First-principles data

Compound	Case	Method	Remark	Electron potential energy in vacuum outside the positive polar surface minus that outside the negative one [eV]
a free-standing (011) film of 8 cation layers cut from polar orthorhombic (Pca21) Hf0.5Zr0.5O2	polar axis c, Hf and Zr in alternate planes, at -1.5% biaxial strain, with 1 × (OH⁻ added on the positive face and H⁺ added on the negative face) per 36 Å² cell	HSE06 on r2SCAN+rVV10 geometries	not checked against measurements; sensitive to the arrangement of H	1.09
a free-standing (101) film of 8 cation layers cut from polar orthorhombic (Pca21) HfO2	polar axis c, at +1.5% biaxial strain, with 1 × (OH⁻ added on the positive face and H⁺ added on the negative face) per 37 Å² cell	r2SCAN on r2SCAN+rVV10 geometries	not checked against measurements; sensitive to the arrangement of H	1.64
a free-standing (011) film of 8 cation layers cut from polar orthorhombic (Pca21) ZrO2	polar axis c, with 1 × (Cl⁻ added on the positive face and H⁺ added on the negative face) per 38 Å² cell	PBEsol on r2SCAN+rVV10 geometries	not checked against measurements; sensitive to the arrangement of H	2.45